Simulation summary

B3LYP-D4/C-PCM gives the aqueous cleavage of the Si-N bond of Si(SiH3)3-NHSiH3 (a cluster model of silicon-rich nitride) by OH⁻ (3 further explicit waters, etchant at 1 mol/L, associative path) (remark: this method missed its lab check; ωB97M-V's Si-N barriers are far below those from measured etch rates) a free energy difference at 25 °C between the two points that fix the ωB97M-V barrier (upper minus lower) of 79.3 kJ/mol.